Simulation summary

When a Ga atom (bonded to 4 O; 3.74 Å from the defect) at an O vacancy (charge 0; the missing O was bonded to 1 Ga and 3 Zn; nearest metals Ga at 1.5 Å, Zn at 1.5 Å, Zn at 2.6 Å, Zn at 2.7 Å and Ga at 3.6 Å) in amorphous form of InGaZnO₄ is calculated with HSE06 on r²SCAN geometries (remark: such values missed their lab check; a learned potential made the glass), the quadrupole coupling C_Q of ⁷¹Ga is 15.7 MHz.